DFT results

- Mg6ZnFeO8 [P4/mmm]: r²SCAN+U electrons per atom (filled shells, Zn 3d) 9.9, band centre from the valence band top (filled shells, Zn 3d) -6.16 eV, electrons per atom (filled shells, Fe 3d) 6.2, band centre from the valence band top (filled shells, Fe 3d) -3.40 eV, electrons per atom (filled shells, O 2p) 5.5, band centre from the valence band top (filled shells, O 2p) -4.01 eV
- Sc3AlSe6 [Cmc21]: DFT (r2SCAN) electrons per atom (filled shells, Sc 3d) 1.6, electrons per atom (filled shells, Al 3p) 1.7, electrons per atom (filled shells, Se 4p) 4.7, band centre from the valence band top (filled shells, Se 4p) -2.42 eV
- Zr2WIn [P4/mmm]: DFT (r2SCAN) electrons per atom (filled shells, Zr 4d) 3.1, band centre from the Fermi level (filled shells, Zr 4d) -1.82 eV, electrons per atom (filled shells, W 5d) 5.0, band centre from the Fermi level (filled shells, W 5d) -1.55 eV, electrons per atom (filled shells, In 5s) 1.1, band centre from the Fermi level (filled shells, In 5s) -6.08 eV
- SrAg2Al10 [Fmmm]: DFT (r2SCAN) electrons per atom (filled shells, Ag 4d) 9.7, band centre from the Fermi level (filled shells, Ag 4d) -6.24 eV, electrons per atom (filled shells, Al 3p) 2.2, band centre from the Fermi level (filled shells, Al 3p) -4.07 eV
- C5H2Cl2N4 [P212121]: r²SCAN+rVV10 electrons per atom (filled shells, Cl 3p) 5.0, band centre from the valence band top (filled shells, Cl 3p) -2.74 eV
- TlGaCr2O8 [P-3m1]: DFT (r2SCAN) electrons per atom (filled shells, Tl 6s) 1.9, band centre from the valence band top (filled shells, Tl 6s) -1.68 eV, electrons per atom (filled shells, Tl 6p) 0.4, band centre from the valence band top (filled shells, Tl 6p) -2.76 eV, electrons per atom (filled shells, Ga 4s) 0.4, band centre from the valence band top (filled shells, Ga 4s) -6.64 eV
- Ti5Ge3N [P63/mcm]: DFT (r2SCAN) electrons per atom (filled shells, Ti 3d) 2.9, band centre from the Fermi level (filled shells, Ti 3d) -2.04 eV, electrons per atom (filled shells, Ge 4s) 1.4, band centre from the Fermi level (filled shells, Ge 4s) -9.21 eV, electrons per atom (filled shells, Ge 4p) 3.2, band centre from the Fermi level (filled shells, Ge 4p) -3.16 eV
- C8H2CdCl2O4 [P21/c]: r²SCAN+rVV10 electrons per atom (filled shells, O 2p) 4.8, band centre from the valence band top (filled shells, O 2p) -3.41 eV, electrons per atom (filled shells, Cl 3p) 5.0, band centre from the valence band top (filled shells, Cl 3p) -2.84 eV
- Ca2Al3Si3O13 [P21/m]: DFT (r2SCAN) electrons per atom (filled shells, Al 3p) 0.7, band centre from the valence band top (filled shells, Al 3p) -4.17 eV, electrons per atom (filled shells, Si 3p) 0.9, band centre from the valence band top (filled shells, Si 3p) -4.49 eV, electrons per atom (filled shells, O 2p) 5.2, band centre from the valence band top (filled shells, O 2p) -2.75 eV
- RbLiSrI4 [P21/m]: r²SCAN+rVV10 electrons per atom (filled shells, Rb 4p) 6.0, band centre from the valence band top (filled shells, Rb 4p) -10.08 eV, electrons per atom (filled shells, I 5p) 5.7, band centre from the valence band top (filled shells, I 5p) -1.27 eV
- Cs2KCo(CN)6 [P21/c]: DFT (r2SCAN) electrons per atom (filled shells, C 2p) 2.5, band centre from the valence band top (filled shells, C 2p) -2.67 eV, electrons per atom (filled shells, N 2p) 3.7, band centre from the valence band top (filled shells, N 2p) -1.86 eV
- Mg3Mn2Ga [Fd-3m]: DFT (r2SCAN) electrons per atom (filled shells, Mn 3d) 5.7, band centre from the Fermi level (filled shells, Mn 3d) -3.04 eV, electrons per atom (filled shells, Ga 4s) 1.5, band centre from the Fermi level (filled shells, Ga 4s) -6.97 eV, electrons per atom (filled shells, Ga 4p) 3.3, band centre from the Fermi level (filled shells, Ga 4p) -3.11 eV